clean m-HfO$_2$(001), C atom (in C3H7O; bonded to H, O and 2 C) of reacted iPrOH (split into C3H7O (on Hf) and H (on O)), surface coverage 0.95 nm⁻²; PBEsol ΔSCF on r²SCAN+rVV10 geometries (remark: not checked against measurements; the surface is metastable, as it has a lower form; other products may be lower); C 1s ΔBE relative to C bonded to H, O and 2 C in gaseous isopropyl alcohol: -0.48 eV
non-crystalline In-Ga oxide of metal composition In:Ga = 1:5, Ga atom (bonded to 5 O; to 4 O without the defect; 2.50 Å from the defect) at an O vacancy (charge +2; the missing O was bonded to 3 Ga; nearest metals Ga at 1.7 Å, Ga at 2.1 Å, Ga at 2.2 Å, Ga at 2.5 Å and Ga at 3.3 Å); r2SCAN meta-GGA (remark: such values missed their lab check; a learned potential made the glass); ⁷¹Ga quadrupole coupling constant (C_Q): -10.3 MHz; asymmetry η$_Q$ of the quadrupole coupling tensor: 0.46
alpha-quartz SiO2 (space group P3221), Ge on Si's site next to interstitial Na, net spin 1 μB at charge 0 and 0 μB at charge -1, in a metastable form at charge 0; HISS (remark: it has rearranged away from the named sites; one charge is never the lowest (negative U); this method missed its lab check); acceptor ionization energy (0/1-): 4.75 eV; E$_c$ − ε(0/1-): 4.22 eV
In substituting for As near the interface between HfO$_2$ and In-terminated InAs(001), 8.2 Å into the InAs from interface 1, the upper cation-terminated (001) face of InAs against HfO$_2$, site bonded to 4 In; HSE06 hybrid DFT (remark: one site in one model; one charge is only metastable; includes a wider rearrangement of the stack; not converged with the cell's size; this method missed its lab check); ε(+3/+2) − E$_{VBM}$, InAs: -0.26 eV; E$_C$ − E$_t$ (+3/+2, InAs): 0.51 eV; ε(+3/+2) − E$_{VBM}$, a-HfO$_2$: 2.30 eV; thermodynamic transition level (+3/+2), energy below the conduction band minimum of amorphous HfO$_2$: 3.26 eV
amorphous In-Ga-Zn-O (In:Ga:Zn = 3:1:1), O atom (neighbours Ga at 1.91 Å (which has 5 O), In at 2.07 Å (5 O), In at 2.15 Å (6 O)), pristine structure from quench run 5, 1 eV line broadening, absolute energy scale set by the measured peak of ZnO; r²SCAN with half a core hole (remark: such values missed their lab check; a learned potential made the glass); E$_{onset}$ (O K-edge, σ = 0.25 Mb): 531.26 eV; absorption-weighted mean photon energy ⟨E⟩ at the O K edge from 528 to 548 eV: 538.66 eV; O K-edge XAS peak position (1st of 4 peaks): 533.0 eV; hν at the 2nd of 4 O K-edge absorption maxima: 536.9 eV; hν at O K-edge XAS peak 3 of 4: 539.3 eV; position of the 4th of 4 absorption peaks at the O K edge: 542.8 eV
interstitial O in amorphous In-Zn oxide (In:Zn = 2:1), at a site where it rests at charge 0 as a peroxide ion, with O bonded to In at 2.11 Å, In at 2.23 Å, and O bonded to Zn at 1.97 Å, In at 2.20 Å; HSE06 (relaxed in HSE06) (remark: a learned potential made the glass; not checked against measurements, and a related check on crystals missed; one site in one model; includes a lasting rearrangement of the glass); E$_c$ − ε(0/1-): 0.52 eV; E$_c$ − ε(1-/2-): 1.04 eV; ε(0/2-) − E$_v$: 1.25 eV; acceptor ionization energy (0/1-): 1.52 eV; ε(1-/2-) − E$_v$: 0.99 eV
Au (space group Fm-3m), Zn migration by the vacancy mechanism, path: the lowest for long-range travel, on Au's site, paired with a vacancy of Au; GGA-PBEsol; migration barrier: 0.53 eV
O interstitial near SiO$_2$ on polar-face 4H-SiC, 2.2 Å into the 4H-SiC from interface 2, the C face, (000-1), of 4H-SiC against SiO2, bonded to 3 Si at charge +2, bonded to 1 C + 2 Si at charge -2, Fermi level at the VBM of 4H-SiC, against O2 molecules; HISS (remark: one site in one model; includes a wider rearrangement of the stack; the defect moves or rebonds away from this site; its depth differs with its charge; not checked against measurements); formation energy of the defect with charge q = +2: -3.50 eV
amorphous In-Ga-Zn-O (In:Ga:Zn = 1:2:1), O atom (bonded to 1 In and 2 Ga; 2.73 Å from the defect) at an O vacancy holding two H (charge +2; as one H on metal and a hydroxyl; the missing O was bonded to 2 In, 1 Ga and 1 Zn; nearest metals Zn at 2.0 Å, In at 2.2 Å, In at 2.3 Å, Ga at 2.5 Å and In at 3.4 Å); r2SCAN meta-GGA (remark: not checked against measurements; a learned potential made the glass; without the cell's charged background, about 0.2 eV higher per unit of positive charge; with the core hole its sign may differ); initial-state O 1s core-level binding energy shift relative to the O average in the defect-free film: 0.61 eV; initial-state O 1s core-level shift (CLS) from the same atom's binding energy in the pristine structure: 0.54 eV
4H-SiC, (S$_\text{C}$–V$_\text{Si}$) defect complex, at the h site of C and the k site of Si, spin moment 1 μB in charge state -1 and 0 μB in charge state -2; DD-r²SCAN; ε(1-/2-) − E$_v$: 2.43 eV; E$_c$ − ε(1-/2-): 1.07 eV
O-site F dopant in low-density a-InGaZnO$_4$ (5.53 g/cc); HISS (remark: a learned potential made the glass; not checked against measurements; a lower hop is often missed; one hop doesn't show how mobile it is; the sites that gave a value needn't be typical); std. dev. over sites of the minimum single-hop F migration energy, charge state +1: 0.67 eV
second TS of Si-N bond scission by HF in aqueous solution (Si(NH$_2$)$_2$(OH)-NHSiH$_3$ cluster model of silicon nitride), no further explicit waters, etchant at 1 mol/L, associative path; at this point: H transfer; B3LYP-D4/C-PCM; silicon–nitrogen separation along the bond to the leaving group: 1.974 Å; magnitude of the imaginary vibrational frequency: 1515 cm-1
alpha-Al$_2$O$_3$, (Ge$_\text{Al}$–Hf$_\text{Al}$) defect complex, defect charge +1, electron spin 1/2, point symmetry ~C3; DD-PBE0 on HSE06 geometries (remark: this charge is never the stable one); combined contribution of all aluminum atoms to the net spin magnetisation: 0.01 electrons; combined contribution of all germanium atoms to the net spin magnetisation: 0.41 electrons; combined contribution of all hafnium atoms to the net spin magnetisation: 0.02 electrons; combined contribution of all oxygen atoms to the net spin magnetisation: 0.56 electrons
Ga$_2$O$_3$ (space group C2/m), β-gallia structure, lattice parameters b < c < a, monoclinic angle 104°, compressed in the [001] direction with transverse and shear stresses relaxed; GGA-PBEsol (remark: past the first instability in r2SCAN); true compressive stress at 29.5% compression: 101.2 GPa; true compressive stress at 30% compression: 92.1 GPa
non-crystalline In-Ga oxide of metal composition In:Ga = 1:2, O atom (neighbours Ga at 1.90 Å (which has 4 O), In at 2.21 Å (5 O), In at 2.21 Å (6 O), In at 2.44 Å (4 O); 3.49 Å from the defect) at an O vacancy holding one H (charge 0; as H on metal; the missing O was bonded to 1 In and 2 Ga; nearest metals Ga at 1.7 Å, In at 2.1 Å, Ga at 2.4 Å, In at 3.0 Å and Ga at 3.6 Å); r2SCAN meta-GGA (remark: a learned potential made the glass; it may ionize in a larger cell; this form is never the stable one in HSE06); s-orbital spin population in the atom's PAW sphere: 0.013 electrons; α minus β p-electron population in the atom's PAW sphere: 0.071 electrons
non-crystalline In-Zn oxide of metal composition In:Zn = 1:5, Zn atom (bonded to 4 O at 1.92 to 2.00 Å) (the 2nd highest in coupling of 3 such), no defects, quench #6; r2SCAN meta-GGA (remark: such values missed their lab check; a learned potential made the glass); ⁶⁷Zn NMR quadrupolar coupling parameter C_Q: -12.7 MHz; asymmetry η$_Q$ of the quadrupole coupling tensor: 0.77